DFT results

We ran r2SCAN on RaMg2S3 (space group Immm) and found that its average volume per atom is 23.9 Å³/atom. When orthorhombic Pd₆PtGa₂ (space group Fmmm) is calculated with r2SCAN, the elastic constant C44 is 74.1 GPa, the elastic constant C55 is 29.8 GPa and the elastic constant C66 is 90.7 GPa. We ran r2SCAN on tetragonal AlVO₄ (space group I-4) and found that its ratio of bulk modulus to shear modulus is 0.66, its v_l is 3.58 km/s, its shear sound velocity is 2.54 km/s, its average acoustic velocity is 2.75 km/s, its Debye temperature is 300 K and its minimum lattice thermal conductivity is 0.65 W/(m·K). When tetragonal Cs₃Hg₂F₇ (space group I4/mmm) is calculated with r2SCAN, the energy spacing of the two uppermost valence bands is 0.00 eV. We ran r2SCAN+rVV10 shifted to the HSE06 gap on triclinic C₂₇H₂₇NO₄ (space group P1) and found that its optical absorption edge at 1 μm⁻¹ (direct transitions only) is 4.93 eV, its computed blueshift of the absorption onset from the bandgap is 0.05 eV, its optical absorption edge at 10 μm⁻¹ (direct transitions only) is 4.98 eV, its α_dir(589 nm) is 0.00 per μm and its ideal solar cell efficiency for a 0.5 μm thick absorber with direct absorption only is 0.0 %. When trigonal SrMgPt₂Ge₂ (space group P-3m1) is calculated with r2SCAN, the average Bader volume per Sr atom is 19.2 Å3, the average Bader volume per Mg atom is 5.5 Å3, the average Bader volume per Pt atom is 27.9 Å3 and the average Bader volume per Ge atom is 19.9 Å3. When monoclinic C₄H₈O₂S₂ (space group P2₁/c) is calculated with r2SCAN+rVV10, the average Bader volume per C atom is 9.3 Å3, the average Bader volume per H atom is 5.6 Å3, the average Bader volume per O atom is 16.9 Å3 and the average Bader volume per S atom is 17.2 Å3. We ran r2SCAN+rVV10 on monoclinic MnSbTe (space group P2₁/c) and found that its product of resistivity and electron mean free path along the least favourable axis is 67.8 ×10⁻¹⁶ Ω m² and its spin polarization of the current is 99 %. We ran r2SCAN+U on MgVP2O7 (space group P-1) and found that its density of states effective mass for electrons is 0.32 mₑ, its 300 K effective density of conduction-band states N_C is 4.5e+18 cm⁻³, its gap to the next-higher conduction band in the same spin channel is 0.72 eV, its spin splitting between the conduction band edges is 0.20 eV, its hole effective mass is 30 mₑ and its m_h* (DOS) is 12 mₑ. When orthorhombic Tb₃InS₆ (space group Pnnm) is calculated with r2SCAN, the ratio of bulk modulus to shear modulus is 2.06, the v_l is 4.86 km/s, the shear sound velocity is 2.64 km/s, the average acoustic velocity is 2.94 km/s, the Debye temperature is 315 K and the minimum lattice thermal conductivity is 0.73 W/(m·K). When tetragonal Ba₂Rh₃IrSb₄ (space group P-4m2) is calculated with r2SCAN, the Ba 5d partial density of states at the Fermi level per eV per Ba atom is 0.40, the Rh 4d partial density of states at the Fermi level per eV per Rh atom is 0.53, the Ir 5d partial density of states at the Fermi level per eV per Ir atom is 0.73, the Sb 5s partial density of states at the Fermi level per eV per Sb atom is 0.031 and the Sb 5p partial density of states at the Fermi level per eV per Sb atom is 0.35. We ran r2SCAN on AgMg2WO6 (space group P21/c) and found that its principal EFG component V_zz at the W site is 22.7 ×10²¹ V/m² and its quadrupole asymmetry parameter for tungsten is 0.54. We ran r2SCAN on hexagonal Nb₂BSb (space group P6₃/mmc) and found that its interband contribution to ε_2 at 3 eV is 12 and its interband contribution to ε_2 at 5 eV is 16. When triclinic C₈H₂₁O₄PS (space group P-1) is calculated with r2SCAN+rVV10, the E_above_hull is 115 meV per atom, the cohesive energy (E_coh) is 4.10 eV per atom and the theoretical density is 1.40 g cm⁻³. When Cs3Sc2US6 (space group C2/m) is calculated with r2SCAN+rVV10, the enthalpy of formation is -1.92 eV per atom. When CuC2O4·3H2O (space group Pcca) is calculated with r2SCAN+rVV10 shifted to the HSE06 gap, the n_∞ is 1.56, the electronic part of the relative permittivity (ε_el) is 2.43, the index of refraction at 589 nm is 1.58, the long-wavelength Δn is 0.194, the birefringence (λ = 589 nm) is 0.224 and the Abbe coefficient is 32. When tetragonal ScNiAs₂ (space group P4/nmm) is calculated with r2SCAN, the L* value is 78, the CIE 1976 a* coordinate is 4, the b* value is 1 and the metric chroma C*_ab is 4. We ran r2SCAN+rVV10 on triclinic C₂₆H₂₆BrN₃O₃ (space group P1) and found that its m_e* at 6° from b is 37 mₑ. We ran r2SCAN+rVV10 shifted to the HSE06 gap on K3Nb2S11 (space group C2/c) and found that its computed blueshift of the absorption onset from the bandgap is 0.04 eV, its optical absorption edge at 10 μm⁻¹ (direct transitions only) is 2.87 eV, its α_dir(589 nm) is 0.00 per μm and its ideal solar cell efficiency for a 0.5 μm thick absorber with direct absorption only is 14.9 %. We ran r2SCAN shifted to the HSE06 gap on monoclinic BaScBS₄ (space group P2₁/m) and found that its computed blueshift of the absorption onset from the bandgap is 0.47 eV, its optical absorption edge at 10 μm⁻¹ (direct transitions only) is 3.65 eV, its α_dir(589 nm) is 0.00 per μm and its ideal solar cell efficiency for a 0.5 μm thick absorber with direct absorption only is 6.6 %. We ran r2SCAN on orthorhombic Mg₁₄ZnSn (space group Amm2) and found that its computed energy band gap is 0.00 eV. We ran r2SCAN shifted to the HSE06 gap on monoclinic CdAl₂Se₂S₂ (space group C2) and found that its optical absorption edge at 1 μm⁻¹ (direct transitions only) is 3.52 eV, its computed blueshift of the absorption onset from the bandgap is 0.18 eV, its optical absorption edge at 10 μm⁻¹ (direct transitions only) is 4.37 eV, its α_dir(589 nm) is 0.00 per μm and its ideal solar cell efficiency for a 0.5 μm thick absorber with direct absorption only is 1.2 %. We ran r2SCAN on PuRu3B2 (space group P6/mmm) and found that its average volume per atom is 13.1 Å³/atom. When La6CoAu2N (space group P21/c) is calculated with r2SCAN, the magnitude of the N quadrupole coupling constant is 0.148 MHz and the highest pure quadrupole resonance frequency of nitrogen is 0.125 MHz.